Rb4BeBr6 in Cm, monoclinic was studied in HSE, where its calculated smallest direct gap equals 5.09 eV and its bandgap calculated with spin–orbit coupling (SOC) equals 5.00 eV.